Computed values

ε-Ag2V4O11 (C2/m, monoclinic), for T = 300 K by DFT (r2SCAN) -> median speed of the phonons responsible for heat conduction along the hardest heat-flow direction 1.4 km s⁻¹, median relaxation time τ of the heat carriers in the most thermally resistive direction 3.4 ps
O7 S1 Te2 (Pmn2_1, orthorhombic) by r²SCAN and r²SCAN+rVV10 -> static k value 18.2
gadolinium aluminum garnet (Gd3Al5O12) by DFT (r2SCAN) -> rms atomic displacement of gadolinium per Cartesian direction at 298 K 0.059 angstrom, rms atomic displacement of aluminum per Cartesian direction at 298 K 0.058 angstrom, rms atomic displacement of oxygen per Cartesian direction at 298 K 0.067 angstrom
As3 Br1 Hg2 (C2/c, monoclinic) by r²SCAN with spin–orbit coupling (remark: The undoped crystal's own electrons and holes change the coefficient by 10 μV/K or more up to 10¹⁸ per cm³ at 900 K, and the second set's often at heavier doping and lower temperature too. Those values hang on the gap, and on giving electrons and holes the same relaxation time. r2SCAN usually makes a gap too narrow. HSE06 gives these bands a gap of 1.45 eV) -> thermopower S (undoped, best-conducting direction, 600 K) -412 μV K⁻¹, thermopower S (undoped, best-conducting direction, 900 K) -309 μV K⁻¹, undoped Seebeck coefficient along the second-best conducting direction at 600 K -518 μV K⁻¹, undoped Seebeck coefficient along the second-best conducting direction at 900 K -357 μV K⁻¹, undoped Seebeck coefficient along the third-best conducting direction at 600 K -183 μV K⁻¹, undoped Seebeck coefficient along the third-best conducting direction at 900 K -152 μV K⁻¹
Al2 H4 O9 Si2 (P1, triclinic) by r²SCAN and r²SCAN+rVV10 -> ε∞ 2.47, ionic permittivity 3.25, optical index n 1.57, birefringence δ 0.015, below-bandgap Fresnel reflectance 0.049, αel 12.7 Å³ per formula unit; vs lab value: refractive index 1.558 (kaolinite, at 589 nm, mean index, oriented aggregate), size of the birefringence 0.006 (kaolin, at 589 nm)
Se2 Sr3 Te1 (P-3m1, trigonal), electrons in the conduction band by HSE06 with spin–orbit coupling -> S at carrier concentration 1e+18 cm⁻³ and T = 900 K -627 μV K⁻¹, S at carrier concentration 1e+19 cm⁻³ and T = 900 K -429 μV K⁻¹, S at carrier concentration 1e+20 cm⁻³ and T = 900 K -237 μV K⁻¹, S at carrier concentration 1e+21 cm⁻³ and T = 900 K -81 μV K⁻¹
Ge1 O5 Y2 (Pnma, orthorhombic), electrons in the conduction band by r²SCAN with spin–orbit coupling -> maximum power factor per unit relaxation time (PF/τ) at 300 K 2.8 ×10¹⁰ W/(m K² s), maximum power factor per unit relaxation time (PF/τ) at 600 K 7.5 ×10¹⁰ W/(m K² s), maximum power factor per unit relaxation time (PF/τ) at 900 K 13 ×10¹⁰ W/(m K² s)
InTe (P-6m2) by r²SCAN+rVV10 and r²SCAN -> position of the strongest infrared absorption band 144 cm⁻¹, integrated IR intensity (strongest peak) 145 km/mol, combined IR intensity of all vibrational modes 192 km/mol, highest longitudinal-optic (LO) polar mode frequency 167 cm⁻¹
Ba1 F6 Hf1 (Cmme, orthorhombic), electrons in the conduction band by r²SCAN with spin–orbit coupling -> maximum power factor per unit relaxation time (PF/τ) at 300 K 6.2 ×10¹⁰ W/(m K² s), maximum power factor per unit relaxation time (PF/τ) at 600 K 10 ×10¹⁰ W/(m K² s), maximum power factor per unit relaxation time (PF/τ) at 900 K 13 ×10¹⁰ W/(m K² s)
Mg3Sb2 (P-3m1), at 300 K by r²SCAN+rVV10 -> lattice thermal conductivity along the a axis within a single 100 nm grain 1.3 W/m·K, lattice thermal conductivity along the b axis within a single 100 nm grain 1.3 W/m·K, intragrain lattice thermal conductivity along c for a grain size of 100 nm 1.2 W/m·K
GaAl2As3 (Cc) by DFT (r2SCAN) -> static k value 11.2
Cu1 In3 P2 Te2 (P-4m2, tetragonal), electrons in the conduction band by r²SCAN with spin–orbit coupling (remark: The undoped crystal's own electrons and holes change the coefficient by 10 μV/K or more up to 10¹⁸ per cm³ at 600 K and up to 10¹⁹ at 900 K, and the second set's often at heavier doping and lower temperature too. Those values hang on the gap, and on giving electrons and holes the same relaxation time. r2SCAN usually makes a gap too narrow. HSE06 gives these bands a gap of 0.66 eV) -> S at carrier concentration 1e+18 cm⁻³ and T = 300 K -139 μV K⁻¹, S at carrier concentration 1e+19 cm⁻³ and T = 300 K -50 μV K⁻¹, S at carrier concentration 1e+20 cm⁻³ and T = 300 K -47 μV K⁻¹
Ge2 N3 Na1 (Cmc2_1, orthorhombic) by DFT (r2SCAN) -> highest electromechanical coupling k² in the thickness-shear mode 3.0 %, maximum e31,f 0.64 C/m², max. energy harvesting FoM 4.9 GPa
Cu4 O5 Pt1 (P2/m, monoclinic), for T = 600 K by DFT (r2SCAN) -> 50% thermal conductivity accumulation frequency 68 cm⁻¹, 90% thermal conductivity accumulation frequency 171 cm⁻¹
Ba2 Br1 In1 O3 (P4/nmm, tetragonal), hole transport by HSE06 with spin–orbit coupling -> maximum power factor per unit relaxation time (PF/τ) at 300 K 7.3 ×10¹⁰ W/(m K² s), maximum power factor per unit relaxation time (PF/τ) at 600 K 14 ×10¹⁰ W/(m K² s), maximum power factor per unit relaxation time (PF/τ) at 900 K 20 ×10¹⁰ W/(m K² s)
O7 Pb3 Ti2 (I4/mmm, tetragonal), hole transport by r²SCAN with spin–orbit coupling -> S at carrier concentration 1e+18 cm⁻³ and T = 900 K 658 μV K⁻¹, S at carrier concentration 1e+19 cm⁻³ and T = 900 K 460 μV K⁻¹, S at carrier concentration 1e+20 cm⁻³ and T = 900 K 265 μV K⁻¹, S at carrier concentration 1e+21 cm⁻³ and T = 900 K 108 μV K⁻¹